Formula, Case, Theory, Remark, Result
Ti on Al's site in a stack of amorphous Al2O3 between TiN(001) electrodes, "2.0 Å from the electrode's outer plane at interface 1, at a site bonded to 4 O, 8.6×10¹³ per cm²", GGA-PBEsol, one site in one model; the defect moves or rebonds away from this site; includes a wider rearrangement of the stack; another form of the defect shifts it differently; only its sign was checked against measurements, electron barrier shift (positive for an increase in effective work function) 0.53 eV
O vacancy near the interface of HfO₂/SiO₂ on Si(001), "in HfO₂ (amorphous), distance 3.5 Å to the first SiO₂–HfO₂ boundary, interface 2, site with 3-fold hafnium coordination", HSE, one site in one model; shallow levels aren't counted; the defect moves or rebonds away from this site; a lower structure may be missing, charge state stable for all Fermi levels in the Si band gap 2 e
an extra Ru atom in amorphous Y2Si2O7, mean over cells' lowest sites, HSE06 on r²SCAN geometries, not checked against measurements; a learned potential made the glass, (+4/+3) level relative to the valence band maximum 1.44 eV; (+3/+2) level relative to the valence band maximum 2.18 eV; (+2/+1) level relative to the valence band maximum 3.37 eV; (+1/0) level relative to the valence band maximum 3.83 eV; (0/−1) level relative to the valence band maximum 4.25 eV
hydroxylated α-Al₂O₃(0001) (15.3 bridging OH/nm²), "C atom (in C13H17HfO; bonded to 3 H and O) of the adsorbed product of the step O-H* + Hf(MeCp)2Me(OMe) → O-Hf(MeCp)2(OMe)* + CH4, at a coverage of 0.73/nm²", r²SCAN+rVV10, the product may have lower forms, shortest C-H bond distance 1.09 Å; length of the longest carbon–hydrogen bond 1.10 Å; internuclear distance of the carbon-oxygen bond 1.39 Å; height relative to the topmost heavy atom of the surface before adsorption 3.0 Å